Computed values

## tetragonal RuNi$_2$AgAl$_4$ [P4/mmm, #123], copper-for-silver substitution (Cu$_{\mathrm{Ag}}$), substitution level 1/4
PBE results
remark: doubtful: it includes the strain energy of another functional's geometry
substitution energy: -0.7 eV

## monoclinic W$_2$Mo$_2$SSe$_7$ [Pm, #6], arsenic-for-selenium substitution (As$_{\mathrm{Se}}$) (site 5 of 7), substitution level 1/14
r2SCAN+D3(BJ) results
substitution energy: 1.6 eV

## β-Li3PO4 [Pmn21], Na substituting for Li (site 1 of 2), 1 in 12
PBE results
substitution energy: 0.7 eV

## orthorhombic KSrVO$_4$ (potassium strontium vanadate) [Pnma, #62], yttrium-for-strontium substitution (Y$_{\mathrm{Sr}}$), substitution level 1/4
AM05 results
remark: doubtful: it includes the strain energy of another functional's geometry
substitution energy: 0.6 eV